Simulation summary

A surface W atom (bonded to 10 W, and to C and S of the adsorbate; 0.1 Å above the adsorbate-free surface's top heavy atom) beside reacted thiophene (split into C4H4 (on W) and S (on W)) on clean W(110) (coverage 0.88 per nm²) was studied in RPBE ΔSCF on r2SCAN+rVV10 geometries (remark: its lab check passed, but had no case like this; other products may be lower), where its core-level W 4f7/2 binding energy (from the Fermi level, calibrated to one measured line) equals 31.31 eV and its core-level W 4f7/2 binding-energy shift (relative to the substrate's own line) equals -0.08 eV.